First-principles data

crystal & system & theory & remark & oxygen-17 quadrupole coupling constant (QCC) [MHz] & integrated spin magnetization in the atom's Voronoi volume [electrons] \\
\hline
zircon (ZrSiO$_{4}$) & N atom occupying an O lattice site (NO), charge +3, spin 1, about C1 symmetry, nucleus: O with 1 N at 1.29 Å, 1 Si at 1.77 Å and 1 Zr at 2.71 Å, 1.29 Å from the atom with the most spin & r²SCAN on HSE06 geometries & this charge is never the stable one; a lower, rearranged state exists & -9.69 & 0.303 \\